First-principles data

According to HSE06, Ni2RhW (#139) (-1% biaxial strain in the (100) plane) has a Fermi velocity averaged over the Fermi surface of 4.860 10⁵ m/s.

At the OFR2 level, moncheite (platinum ditelluride) (+1% biaxial strain in the (0001) plane) (remark: doubtful) shows a Fermi velocity averaged over the Fermi surface of 5.136 10⁵ m/s.

At the r²SCAN-L level, Cu3Au-type Pt3V (+3% biaxial strain in the (001) plane) (remark: doubtful) shows a Fermi velocity averaged over the Fermi surface of 2.432 10⁵ m/s.

According to rev-vdW-DF2, InCuSb (#107) (remark: doubtful) has a Fermi velocity averaged over the Fermi surface of 8.760 10⁵ m/s.

At the SG4 level, RhSrBaGe (#160) (remark: doubtful) shows a Fermi velocity averaged over the Fermi surface of 2.076 10⁵ m/s.

According to r²SCAN, PdAuGa2 (P4/mmm) (remark: doubtful) has a Fermi velocity averaged over the Fermi surface of 9.971 10⁵ m/s.

At the rSCAN level, bismuth monotelluride (#194) shows a Fermi velocity averaged over the Fermi surface of 4.684 10⁵ m/s.

At the LDA level, L12 AgCu3 (remark: doubtful) shows a Fermi velocity averaged over the Fermi surface of 8.786 10⁵ m/s.

At the r²SCAN+D3(BJ) level, tungsten(IV) oxide (#225) shows a Fermi velocity averaged over the Fermi surface of 1.994 10⁵ m/s.

According to r²SCAN, SnAu2Sb (#187) (remark: doubtful) has a Fermi velocity averaged over the Fermi surface of 8.457 10⁵ m/s.

At the r²SCAN+D3(BJ) level, indium monobismuthide (#187) (+2% uniaxial strain along [0001], other dimensions held) shows a Fermi velocity averaged over the Fermi surface of 10.05 10⁵ m/s.

According to HSE06, PuRh3 (Pm-3m) has a Fermi velocity averaged over the Fermi surface of 2.985 10⁵ m/s.

At the GGA-PBEsol level, InHoSe2 (#166) shows a Fermi velocity averaged over the Fermi surface of 0.534 10⁵ m/s, an electron spin polarization in an energy window around E_F of -88.70 % and a maximum atom-resolved spin moment of 3.700 μ_B.

According to GGA-PBEsol, omega-titanium (+1% uniaxial strain along [0001], other dimensions held) has a Fermi velocity averaged over the Fermi surface of 2.311 10⁵ m/s, a strain-induced change in total energy of 1.378 meV/atom and an axial stress under uniaxial loading (tensile positive) of 2.541 GPa.

According to LDA, gamma-ZrH (P42/mmc) (-0.8% biaxial strain in the (001) plane) (remark: doubtful) has a Fermi velocity averaged over the Fermi surface of 3.200 10⁵ m/s.

At the optPBE-vdW level, PtPdCdIn (Pmmm) (remark: doubtful) shows a Fermi velocity averaged over the Fermi surface of 7.624 10⁵ m/s.

At the LDA level, NiTa (#221) (on the lattice of TaCu) (remark: doubtful) shows a Fermi velocity averaged over the Fermi surface of 3.464 10⁵ m/s.

At the WC level, B2 scandium monophosphide (remark: doubtful) shows a Fermi velocity averaged over the Fermi surface of 3.073 10⁵ m/s.

At the OFR2 level, PdTe2 (P-3m1) (+0.75% shear strain between [0001] and [1-100]) (remark: doubtful) shows a Fermi velocity averaged over the Fermi surface of 6.124 10⁵ m/s.

At the SOGGA11 level, hafnium(III) nitride (#194) (started as P63/mmc) (remark: doubtful) shows a Fermi velocity averaged over the Fermi surface of 5.057 10⁵ m/s.

According to GGA-PBEsol, CeSn (P63/mmc) has a Fermi velocity averaged over the Fermi surface of 0.650 10⁵ m/s and a structural energy difference relative to the I41/amd form of 330.1 meV/atom.

According to SCAN, PtNb (#129) (on the lattice of NbCu) (remark: doubtful) has a Fermi velocity averaged over the Fermi surface of 4.943 10⁵ m/s.

At the r²SCAN level, AgAu (#11) (remark: doubtful) shows a Fermi velocity averaged over the Fermi surface of 11.56 10⁵ m/s.

According to GGA-PBEsol, ZrGe (P63/mmc) (started as wurtzite) (remark: doubtful) has a Fermi velocity averaged over the Fermi surface of 4.471 10⁵ m/s.